Formula	Symmetry	Functional	Density of states within about 0.2 eV of the Fermi level [states/eV per atom]
tetragonal Ti2Ru3RhAl2	P4/mmm, No. 123	HSE06	0.240